[HSE06] YAl2 (yttrium dialuminide) [P6/mmm, no. 191], +2% biaxial strain in the (0001) plane (remark: doubtful): strain energy per atom = 9.866 meV per atom
[MACE-MPA-0+D3(BJ) (machine-learned potential)] InAlPAs [Pmm2, no. 25], -1.2% biaxial strain in the (010) plane: strain energy per atom = 3.197 meV per atom, direction-averaged in-plane stress σip (positive for tension) = -1.791 GPa